Computed values

Task: estimate the PET-MAD-S 1.6+D3(BJ) (machine-learned potential) result for the (010) surface of Mg3S2Se (Cc) (6.1 Å film).
Answer: surface energy 0.77 J/m2

Task: estimate the r2SCAN+D4 result for lithium substituting for aluminum (4-fold site) in sillimanite (Al2SiO5) (Pnma) (1-in-8 replacement).
Answer: net spin moment of the cell 2 μB and largest spin moment on one atom 0.747 μB

Task: estimate the DFT-r2SCAN result for the (010) surface of Ba3IrO6 (C2/m) (9.0 Å film) (remark: not the ground state; doubtful: the cells may differ in a second way, such as a distortion that only some of them made, so their differences needn't come from the stated change).
Answer: electron affinity 4.01 eV

Task: estimate the DFT-HSE06 result for a neutral Y vacancy in Y2TaNbSi2 (P-4m2) (24-atom cell).
Answer: density of states within about 0.4 eV of the Fermi level 0.464 states/eV per atom

Q: What does r2SCAN+rVV10 give for a neutral Ni vacancy in Mg2Ni3B (R-3m) (24-atom cell, from the pure elements)?
A: The defect formation energy is 1.83 eV.

Task: estimate the PET-OMat-S+D3(BJ) (machine-learned potential) result for the (0 0 1) ScAgTe2 surface (P-421m) (18.2 Å slab).
Answer: surface energy 0.53 J/m2

Q: What does DFT-PBEsol give for In3Ga3As2Sb4 (Cm)?
A: The energy of formation is -0.12 eV/atom.

Task: estimate the SCAN result for Sc4BiTe3 (I4/mmm).
Answer: density of states within about 0.4 eV of the Fermi level 0.705 states/eV per atom

Q: What does DFT-HSE06 give for the (010) surface of HPbOI (Pnma) (4.2 Å film)?
A: The ionization energy is 5.89 eV.

Task: estimate the DFT-PBEsol result for Sc4SnSbTe2 (P2/m).
Answer: energy of formation -1.03 eV/atom

Task: estimate the DFT-HSE06 result for a neutral missing cadmium atom (site 4 of 4) in Cd4ZnSe2Te3 (Imm2) (30-atom supercell, elemental reference states) (remark: doubtful: it includes the strain energy of another functional's geometry).
Answer: defect formation energy 3.67 eV

Q: What does SCAN+rVV10 give for a film, in (110) orientation, of MgZrAg (~12 Å thick, indexed on the ordered crystal's axes, outermost Ag replaced by Au)?
A: The density of states within about 0.2 eV of the Fermi level is 0.601 states/eV per atom.